Simulation summary

When hexagonal Ru (P63/mmc, hexagonal) is calculated with RPBE, the energy of cohesion is 5.98 eV atom⁻¹. Experimentally, Ru (hcp, P63/mmc) has a cohesive energy of 6.615 eV per atom (0 K).

We ran hybrid DFT (HSE06) on Fe_In in bixbyite In2O3 (Ia-3, cubic) (most stable configuration of each charge state) (remark: not checked against measurements) and found that its ΔV_rel (q = +1, EF = EV) is -7.7 Å^3 and its relaxation volume of the defect with charge +1, electron chemical potential at the CBM is -1.8 Å^3.

We ran DFT (r2SCAN) on N on O's site in α-SnO (P4/nmm) (charge -1, atom: O with 4 Sn at 2.17 to 2.28 Å and 1 N at 2.77 Å, 2.8 Å from the defect) and found that its O Bader charge q (ground state) is -1.32 e and its change in O Bader charge relative to the perfect crystal is 0.00 e.

We ran HSE06 on r2SCAN geometries on an O atom (bonded to 2 In and 2 Zn; 3.01 Å from the defect) at interstitial H (charge +1; as a hydroxyl; nearest metals Zn at 2.2 Å, Ga at 2.4 Å, In at 2.5 Å, In at 2.8 Å and In at 2.9 Å) in a-InGaZnO (In:Ga:Zn = 5:1:3) (remark: such values missed their lab check; a learned potential made the glass) and found that its ¹⁷O quadrupole coupling C_Q (eQV_zz/h) is 2.48 MHz.

When the reaction O-H* + SiMe3(NMe2) → O-SiMe3* + HNMe2 (first ligand exchange) on hydroxylated MgO(111) with 13.1 bridging OH per nm² (0.91 nm² surface cell) is calculated with rev-vdW-DF2//r2SCAN+rVV10 (remark: not checked against measurements; other bonds change too), the reaction energy from separated reactants to separated products is -0.71 eV, the energy change from separated reactants to products still adsorbed on the surface is -1.19 eV and the product desorption energy is 0.48 eV.

We ran DFT (r2SCAN) on monoclinic HfO2, space group P21/c (+3% biaxial strain relative to the polar phase's (111) plane, lowest-energy orientation for this phase) (remark: not checked against measurements) and found that its εr^S (static, mean) is 18.9, its static εzz at fixed strain, z along the film normal, the long axis at about 55° and the twofold axis at about 55° to z, and z within the obtuse angle is 19.2, its average high-frequency dielectric constant ε∞ is 4.66, its smallest eigenvalue of the static εr tensor at zero strain change is 15.2, its intermediate principal component of the static permittivity tensor (clamped) is 19.9 and its largest principal static dielectric constant at fixed strain is 21.7.

We ran PBEsol ΔSCF on r2SCAN geometries on H_i in alpha-quartz SiO2 (P3221, trigonal) (charge +1, atom: O with 1 H at 1.00 Å and 2 Si at 1.75 to 1.76 Å, 1.0 Å from the defect) (remark: such values missed their lab check) and found that its O 1s core-level shift (CLS) referenced to the ideal bulk crystal is 3.65 eV.

We ran B3LYP-D4/C-PCM on the first intermediate in the aqueous cleavage of the Si-Si bond of Si(OH)F2-SiH3 (a cluster model of silicon) by HF2⁻ (3 further explicit waters, etchant at 1 mol/L, associative path; at this point: adduct) and found that its Si–Si distance to the leaving group is 2.348 Å.

When Si on N's site in BN (F-43m) (charge +2, 3 unpaired electrons) is calculated with PBEsol (partly with r2SCAN force constants) + T-matrix (remark: not checked against measurements; the defect's scattering is probably a little low; a weak resonance can come from the cell's size; leaves out scattering by the defect's spin or reorientation; from a small supercell, whose images affect the defect strongly), the resonance frequency for phonon scattering is 9.5 THz.

We ran DFT (r2SCAN) on wurtzite AlN doped with 8.33% Lu on the cation sites ((0001) layer biaxially strained by +1%, one Al44Lu4N48 quasirandom cell, no configurational averaging) (remark: not checked against measurements) and found that its vL along c at constant D is 9.24 km/s.

When the gas-phase dissociative electron attachment e⁻ + SiMe2(OMe) → SiMe2 + OCH3⁻ is calculated with B2GP-PLYP-D3(BJ)//ωB97X-D3(BJ) (remark: not checked against measurements), the 0 K thermochemical limit for the reaction is 2.33 eV.

We ran rev-vdW-DF2 on substitutional Cl at the Ir site 3.5 Å below the Si-terminated IrSi(011) surface (b < a < c setting, Cl relaxes off-site) (remark: a whole plane shifted sideways, so it may depend on the slab's size) and found that its Cl height above the topmost atoms of the clean surface is -3.62 Å, its off-center displacement of Cl is 0.91 Å, its closest chlorine–iridium contact distance is 2.30 Å, its closest chlorine–silicon contact distance is 2.32 Å, its partial charge on Cl from Bader analysis is -0.68 e and its largest host-lattice atomic displacement u_max is 0.75 Å.